α-AlF3(11-20), reaction Al* + 3 F* + Zn(C2H5)2(g) → Al vacancy + AlF2(C2H5)(g) + ZnF(C2H5)(g) at a top Al atom (originally bonded to 5 F), 1.39 nm² cell | rev-vdW-DF2//r²SCAN+rVV10 (remark: r2SCAN+rVV10 missed its lab check on which materials etch) | overall reaction energy, normalized per atom removed 4.01 eV
rutile SnO2 [P42/mnm], C on O's site, charge +3, spin 1/2, about C1 symmetry, nucleus: Sn with 4 O at 1.96 to 2.12 Å and 1 C at 2.18 Å, 2.18 Å from the atom with the most spin | hybrid DFT (HSE06) (remark: this charge is never the stable one; a lower, rearranged state exists; the isotropic part lacks core polarization) | a_iso(¹¹⁹Sn) -2644 MHz | anisotropic ¹¹⁹Sn hyperfine coupling constant b (A∥ = a + 2b) -82.6 MHz